Computed values

| Compound | Case | Theory | Remark | Activation barrier (from the adsorbed state) [eV] | Transition-state energy (relative to the separated reactants) [eV] | Reverse barrier (from an intermediate) [eV] | Overall barrier (largest rise from any state to a later one, desorption included) [eV] |
|---|---|---|---|---|---|---|---|
| silanol-terminated SiO₂(101) in the α-cristobalite structure, αOH = 4.9 OH/nm² (single silanols only) | reaction O-H* + Sb(NMe2)3 → O-Sb(NMe2)2* + HNMe2 (first ligand exchange), lateral cell area of 1.63 nm² | ωB97M-V//r²SCAN+rVV10 with a CCSD(T) cluster correction | r2SCAN+rVV10 missed its lab check on barriers; a barrierless path may exist | 0.20 | -0.85 | 0.27 | 0.20 |